When the (110) face of ordered AgCl$_{0.5}$Br$_{0.5}$ [I-42d, No. 122] (d$_{slab}$ = 6.4 Å) is calculated with HSEsol, the ionization potential is 7.28 eV.